Zn₂SnO₄ (P₄₁₂₂) with Ti replacing 12.5% of the Zn atoms, i.e. 3.1×10²¹ Ti atoms per cm³, dopants: neutral and periodic, site neighbors: 6 O, lattice: undoped r2SCAN, SOC: off; r²SCAN (remark: not checked against measurements; the valence band edge is ill-defined); mean energy of the third-lowest majority-spin Ti d level in the conduction band (above the valence band edge) 4.05 eV; bottom of the third-lowest majority-spin Ti d level in the conduction band (above the valence band edge) 3.83 eV; top of the third-lowest majority-spin Ti d level in the conduction band (above the valence band edge) 4.33 eV; filling of the third-lowest majority-spin Ti d level in the conduction band 0.0 %; share on Ti of the third-lowest majority-spin Ti d level in the conduction band 77 %